Computed values

We ran r²SCAN on intermetallic NiZnAl4 (110) (space group I41/amd, tetragonal) (4.1 Å thick layer) and found that its workfunction is 4.42 eV. We ran HSE06 on intermetallic Ta2MnFe (110) (space group P4/mmm, tetragonal) (8.6 Å thick layer) and found that its workfunction is 4.69 eV. When intermetallic IrNi5 (010) (space group Amm2, orthorhombic) (3.8 Å thick layer) is calculated with HSE06 (remark: doubtful: the k-mesh, or the interpolation on it, may be too coarse), the workfunction is 4.29 eV. When a (100) slab of yttrium niobium silicide YNbSi (space group P4/nmm, tetragonal) (9.9 Å thick layer) is calculated with r²SCAN, the workfunction is 3.66 eV. We ran HSE06 on the (110) surface of ScPd2Pb (space group Fm-3m) (9.3 Å film) and found that its workfunction is 4.04 eV. We ran LDA on the (010) surface of Ba5Ca (space group Amm2) (6.4 Å film) and found that its workfunction is 1.03 eV. We ran r²SCAN on the neutral Na vacancy (V_Na) in a sheet of sodium hexachloropalladate (supercell of 36 atoms) (remark: doubtful) and found that its workfunction is 8.03 eV. We ran HSE06 on the (11-20) surface of CaScSe2 (space group R-3m) (5.9 Å film) and found that its workfunction is 2.52 eV. When the (100) surface of LaZnSi (space group I-4m2) (8.5 Å film) is calculated with r²SCAN, the workfunction is 3.31 eV. We ran rev-vdW-DF2 on intermetallic VMo2 (001) (space group I4/mmm, tetragonal) (9.2 Å thick layer) and found that its workfunction is 4.33 eV. When a (100) slab of tungsten tantalum arsenide WTaAs3 (space group C2/m, monoclinic) (22.1 Å thick layer) is calculated with PBEsol, the workfunction is 4.96 eV. We ran LDA on intermetallic TiCoGa2 (001) (space group Cmcm, orthorhombic) (6.2 Å thick layer) and found that its workfunction is 4.33 eV. When a two-dimensional (2D) nanosheet of TaSn3S4Se4 (space group Pm, monoclinic) (2 monolayers) is calculated with HSE06+D3(BJ) (remark: doubtful), the workfunction is 5.46 eV. We ran r²SCAN on a (001) slab of strontium nickel phosphide SrNi4P2 (space group P42/mnm, tetragonal) (8.7 Å thick layer) and found that its workfunction is 3.52 eV. We ran PBEsol on the (110) surface of ZnGa4Al5 (space group P2/m) (6.1 Å film) and found that its workfunction is 4.39 eV. When a two-dimensional (2D) nanosheet of TaMoS3Se (space group Cm, monoclinic) (2 monolayers) is calculated with HSE06+D3(BJ) (remark: doubtful), the workfunction is 6.01 eV. When the (010) surface of Ba6PtAs2 (space group C2/m) (9.2 Å film) is calculated with rMS-RPBEl, the workfunction is 1.91 eV. When a (100)-cut slab of intermetallic SrPd2InSn (roughly 9 angstroms thick, using the ordered phase's crystallographic axes, outermost tin atoms replaced by germanium) is calculated with r²SCAN, the workfunction is 3.69 eV. When a (100) slab of zirconium molybdenum oxide ZrMoO4 (space group Cmmm, orthorhombic) (13.4 Å thick layer) is calculated with PBEsol, the workfunction is 4.81 eV. When a (110)-cut slab of intermetallic Hf2Au3Cu (t ≈ 7 Å, outermost Au atoms replaced with Hg) is calculated with PBEsol, the workfunction is 4.40 eV. We ran PBEsol on a (101)-cut slab of barium ruthenium arsenide BaRu2As2 (slab thickness of about 8 Å, surface indexed in the ordered cell) and found that its workfunction is 4.23 eV. We ran MS1 on intermetallic SrNiCu2 (11-20) (space group R3m, rhombohedral) (10.3 Å thick layer) and found that its workfunction is 3.19 eV. When the (001) surface of Fe3N2 (space group Pnma) (16.5 Å film) is calculated with HSE06, the workfunction is 4.37 eV. When a (001) slab of vanadium gallium sulfide V4GaS8 (space group F-43m, cubic) (14.3 Å thick layer) is calculated with r2SCAN+rVV10, the workfunction is 5.31 eV.